Computed values

* Se3Zr in No. 11: r²SCAN+rVV10 rigidity modulus 23 GPa, Young's modulus of elasticity 56 GPa
* AlP3Si in No. 62: DFT-r2SCAN rigidity modulus 68 GPa, Young's modulus of elasticity 164 GPa
* BaHgSn in No. 194: DFT-PBEsol rigidity modulus 23 GPa, Young's modulus of elasticity 57 GPa
* GePd4 in No. 2: DFT-r2SCAN rigidity modulus 36 GPa, Young's modulus of elasticity 101 GPa